Computed values

* V2AuC (R3m): r2SCAN+SOC formation energy -0.46 eV/atom
* Zn₃CdIn₂P₂N₈ (#1): vdW-DF-cx (remark: doubtful: it includes the strain energy of another functional's geometry) formation energy -0.46 eV/atom